First-principles data

When the reaction C2H4(g) → C2H4* (addition to dangling bonds; one C atom bonds to each site) at the two atoms of one dimer (bare Si and bare Si) on otherwise Cl-terminated Si(001)-(2×1) (2.36 nm² cell) is calculated with HSE06-D3(BJ)//r2SCAN+rVV10 (remark: its k-points omit Γ, so the gap may be too wide), the theoretical energy gap of the unreacted thin slab including surface states is 1.56 eV, the highest occupied orbital energy E_HOMO of the unreacted slab (vacuum level at zero) is -6.32 eV, the E_LUMO − E_vac of the slab before reaction is -4.76 eV, the theoretical E_gap (thin slab, incl. surface states, TS) is 1.70 eV and the theoretical thin-slab band gap including surface states with the products adsorbed is 2.29 eV.

When the etch step (*O)2HfF2 + H2O(g) → (*O)HfF2(OH) + *OH (H2O breaking the Hf-O back bond; once the site has reacted with 1 HF; Hf in place of the reacting Si atom; the site also has a dative bond to *OH) on α-cristobalite SiO2(101) with 4.9 single silanols per nm² (1.63 nm² cell) is calculated with HSE06-D3(BJ)//r2SCAN+rVV10, the theoretical E_gap (thin slab, incl. surface states, before reaction) is 7.62 eV, the slab valence band maximum (VBM) including surface states, relative to vacuum, before reaction is -9.23 eV, the vacuum-aligned LUMO level of the starting slab is -1.62 eV and the theoretical band gap of the thin slab with adsorbed products, including surface states is 7.52 eV.

We ran HSE06-D3(BJ)//r2SCAN+rVV10 on the etch step (*N)SiF3 + H2O(g) → *NH + SiF3(OH)(g) (H2O breaking the last Si-N back bond; once the site has reacted with 2 HF; the site also has a dative bond to *NH2) on amorphous Si3N4 with 4.3 NH2 and 4.3 NH per nm² (at the Si that starts bonded to F at 1.61, F at 1.61, F at 1.63, N at 1.73 and N at 2.15 Å, whose 1.73 Å bond breaks, 1.16 nm² cell) (remark: its edge-sharing tetrahedra may be unusually reactive; one patch of a glass that a learned potential made; one site of one small amorphous model; the surface is metastable, as it has a lower form) and found that its theoretical Eg (thin slab with surface states, after the step, any gaseous product desorbed) is 4.46 eV, its highest occupied energy level of the slab relative to vacuum after the reaction step and removal of any gaseous product is -5.30 eV and its lowest unoccupied eigenvalue of the reacted slab, referenced to the vacuum level, with no gas-phase products present is -0.84 eV.

We ran HSE06-D3(BJ)//r2SCAN+rVV10 on the etch step (*Ge)(*GeH)2GeH + HCl(g) → (*Ge)(*GeH)2GeCl + H2(g) (HCl replacing H) on (110) surface of germanium with every outermost atom terminated by a single hydrogen atom (1.36 nm² cell) (remark: its k-points omit Γ, so the gap may be too wide) and found that its theoretical E_gap (thin slab, incl. surface states, before reaction) is 2.47 eV, its slab valence band maximum (VBM) including surface states, relative to vacuum, before reaction is -5.15 eV, its vacuum-aligned LUMO level of the starting slab is -2.68 eV, its theoretical electronic gap of the thin slab model at the TS geometry, counting surface states is 2.05 eV, its theoretical Eg (thin slab with surface states, after the step, any gaseous product desorbed) is 2.47 eV and its highest occupied energy level of the slab relative to vacuum after the reaction step and removal of any gaseous product is -5.38 eV.

When the etch step (*Si)GeCl3 → *SiCl + GeCl2(g) (GeCl2 leaving; once the site has reacted with 2 HCl) on Cl-terminated Si₀.₅Ge₀.₅(100)-(2×1) with one Cl per dimer atom (at the Ge that starts bonded to Cl at 2.15, Cl at 2.16, Cl at 2.16 and Si at 2.45 Å, whose 2.16 Å bond breaks, whose 2.45 Å bond breaks, 1.22 nm² cell) is calculated with HSE06-D3(BJ)//r2SCAN+rVV10 (remark: includes the strain of a crowded layer; its k-points omit Γ, so the gap may be too wide; one random arrangement of the alloy), the theoretical E_gap (thin slab, incl. surface states, before reaction) is 2.05 eV, the slab valence band maximum (VBM) including surface states, relative to vacuum, before reaction is -6.65 eV, the vacuum-aligned LUMO level of the starting slab is -4.60 eV and the theoretical electronic gap of the thin slab model at the TS geometry, counting surface states is 1.81 eV.